Computed values

compound, system, method, remark, result
a free-standing (110) film of 10 cation layers cut from zinc blende (F-43m) ZnO, "indexed on a 4.5 × 4.5 × 4.5 Å cell, 2×2 cell, with 6 H2O taken up on each face per 58 Å² cell", r²SCAN+rVV10, the same calculation in HSE06 missed its lab check; sensitive to the arrangement of H; the k-mesh can miss a band edge, average bulk-referenced IP of the two surfaces 5.20 eV
a free-standing (001) film of 6 cation layers cut from monoclinic (P21/c) ZrO2, "2×1 cell, bare, doped with 2 Y for Zr and 1 O vacancy per 54 Å² cell, dopants in the outermost cation layer", r²SCAN+rVV10, not checked against measurements; the k-mesh can miss a band edge, ionization energy of the surface near the dopants 6.64 eV; ionisation energy of the far face 7.83 eV; electron affinity of the surface near the dopants 2.65 eV; electron affinity of the far surface 3.84 eV; theoretical electronic band gap (counting any surface states) 4.00 eV
"substrate-free TiO₂ film (tetragonal rutile, P42/mnm) with (110) orientation and 6 layers of cations", "2x1 cell, bare film, Sm-doped at 2 Ti sites with 1 O vacancy, cell area 38 Å², dopants in the 2nd cation layer", r²SCAN+rVV10, not checked against measurements; the k-mesh can miss a band edge; 4f levels left out, ionization energy of the surface near the dopants 7.98 eV; ionisation energy of the far face 7.70 eV; electron affinity of the surface near the dopants 5.56 eV; electron affinity of the far surface 5.28 eV; theoretical electronic band gap (counting any surface states) 2.42 eV
isolated slab with 3 metal-atom layers built from bulk ferroelectric Pca21 ZrO₂ in the (100) orientation, "bare slab, polar direction along c", one-shot HSE06 on r²SCAN+rVV10 orbitals and geometries, this method missed its lab check; it may have no barrier to the lower form; only metastable; the k-mesh can miss a band edge, E_vac − E_VBM(bulk) on the side with the higher vacuum level 8.61 eV; ionization energy (IE) from the bulk VBM to the lower of the two faces' vacuum levels 8.37 eV